According to rev-vdW-DF2, the reaction CH₃OH* + Br* → CH₃O* + HBr* on Mo(110) precovered with 5.3 Br per nm² (slab area 1.12 × 10⁻¹⁴ cm² per cell) (remark: this method missed its lab check on clean surfaces' barriers; the layer rearranges into a higher form than its reference, and a lower one may exist) has an E_act vs. separately adsorbed reactants of 1.33 eV and an Ea,rev (from separately adsorbed products) of 0.58 eV.

According to rev-vdW-DF2, the reaction TiI4* + SiCl3* → TiI3* + SiCl3I* on Si-terminated TiSi(210) (axes b < c < a) (remark: this method missed its lab check; close to its periodic image, so may depend on the cell's size; a lower path, on which other bonds change too, may exist; a much lower path may exist) has an E_act vs. separately adsorbed reactants of 2.49 eV.

At the r2SCAN+rVV10//rev-vdW-DF2 level, the surface step RuO(C₂H₅)F₃* + H* → RuOF₃* + C₂H₆* on the (0001) face of ruthenium (remark: the same calculation in rev-vdW-DF2 missed its lab check; only an estimate, as no saddle converged) shows an E_act vs. separately adsorbed reactants of 1.25 eV.

According to r2SCAN+rVV10//rev-vdW-DF2, the elementary step Al(C₂H₅)₂* + TiI₄* → Al(C₂H₅)₂I* + TiI₃* on Al-terminated Al₃Ti(110) (remark: the same calculation in rev-vdW-DF2 missed its lab check; may include the slab's own magnetism; the saddle is only one stage's, and another may be higher; DFT didn't follow the whole path) has an E_act vs. separately adsorbed reactants of 0.20 eV.

According to r2SCAN+rVV10//rev-vdW-DF2, the surface step CH₂C(O)CHC(C)O* + O* → CHC(O)CHC(C)O* + OH* on the (211) face of rhodium (remark: the same calculation in rev-vdW-DF2 missed its lab check; the slab's lower magnetic state isn't used) has an E_act vs. separately adsorbed reactants of 1.77 eV.

According to RPBE//rev-vdW-DF2, *AlH₃ + *CuCl → *AlH₃Cl + *Cu on Al-terminated θ-phase CuAl₂(001) (remark: the saddle is only one stage's, and another may be higher; DFT didn't follow the whole path) has an E_act vs. separately adsorbed reactants of 0.50 eV.

At the r2SCAN+rVV10//rev-vdW-DF2 level, the reaction RuO3(OH)* + H* → RuO3* + H2O* on Ru/Si-terminated CsCl-type RuSi(110) (remark: the same calculation in rev-vdW-DF2 missed its lab check; the saddle is only one stage's, and another may be higher; DFT didn't follow the whole path; a reactant or product has no intact minimum) shows an E_act vs. separately adsorbed reactants of 2.06 eV.

At the RPBE//rev-vdW-DF2 level, the reaction Ir(CH2CHCH2)2* + O* → Ir(CH2CHCH2)* + CH2CH(CH2)O* on Ir(111) (remark: the barrier may be far too high, as the path may not begin at the reactant's lowest pose; only an estimate, as no saddle converged) shows an E_act vs. separately adsorbed reactants of 1.80 eV.

At the optB88-vdW//rev-vdW-DF2 level, the conversion of Al(N(CH₃)₂)3 and TaF₅ into Al(N(CH₃)₂)3F and TaF₄ (all adsorbed) on the aluminum-terminated (110) face of Al₃Ta (remark: the same calculation in rev-vdW-DF2 missed its lab check; the barrier may be too low, as DFT didn't follow the whole path) shows an E_act vs. separately adsorbed reactants of 0.74 eV.

According to rev-vdW-DF2, the reaction Ti(N(CH3)2)2Cl2* + H* → Ti(N(CH3)2)Cl2* + HN(CH3)2* on N/Ti-terminated TiN(100) (remark: this method missed its lab check; the saddle is only one stage's, and another may be higher; DFT didn't follow the whole path) has an E_act vs. separately adsorbed reactants of 1.36 eV.

According to RPBE//rev-vdW-DF2, the surface reaction Al(CH₃)* + H* = Al* + CH₄* on the Al/Co-terminated (110) facet of CoAl (remark: a lower path, on which other bonds change too, may exist) has an E_act vs. separately adsorbed reactants of 2.12 eV.

At the rev-vdW-DF2 level, the Ni(111) surface step EtC₅H₄(a) + O(a) → cyclo[C(CHCH₃)CHCHCHCH](a) + OH(a) (remark: this method missed its lab check; the barrier may be too low, as DFT didn't follow the whole path) shows an E_act vs. separately adsorbed reactants of 0.98 eV.

At the RPBE//rev-vdW-DF2 level, *IrCl(CO)₃ + *AlH₃ → *Ir(CO)₃ + *AlH₃Cl on the mixed Al/Ir-terminated IrAl(110) surface (remark: a bond is so stretched that an adsorbate may be little more than its pieces; the path may rise further; the barrier may be far too high, as the path may not begin at the reactant's lowest pose; only an estimate, as no saddle converged) shows an E_act vs. separately adsorbed reactants of 0.95 eV.

According to optB88-vdW//rev-vdW-DF2, the reaction iPr-amd* + O* → CH3CH(CH2)NC(CH3)NCH(CH3)CH3* + OH* on Co(0001) (iPr-amd: N,N'-diisopropylacetamidinate) (remark: the same calculation in rev-vdW-DF2 missed its lab check) has an E_act vs. separately adsorbed reactants of 1.61 eV.

At the rev-vdW-DF2 level, the reaction Co(tmeda)Cl2* + H* → Co(tmeda)Cl* + HCl* on Co/Si-terminated CoSi(100) (tmeda: tetramethylethylenediamine) (remark: this method missed its lab check; the barrier may be far too high, as the path may not begin at the reactant's lowest pose; probably too high; only an estimate, as no saddle converged) shows an E_act vs. separately adsorbed reactants of 1.52 eV.

According to r2SCAN+rVV10//rev-vdW-DF2, the reaction TiCpCl3* + SiCl3* → TiCpCl2* + SiCl4* on Si-terminated C54-TiSi2(111) (remark: the same calculation in rev-vdW-DF2 missed its lab check; DFT didn't follow the whole path; further bonds break past the saddle) has an E_act vs. separately adsorbed reactants of 0.71 eV.

At the r2SCAN+rVV10//rev-vdW-DF2 level, the surface step CH₂CN* + O* → CHCN* + OH* on the (111) face of copper (remark: the same calculation in rev-vdW-DF2 missed its lab check) shows an E_act vs. separately adsorbed reactants of 0.76 eV.

At the optB88-vdW//rev-vdW-DF2 level, the step HI* + Cl* → HCl* + I* on the (110) facet of W (remark: the same calculation in rev-vdW-DF2 missed its lab check) shows an E_act vs. separately adsorbed reactants of 0.21 eV.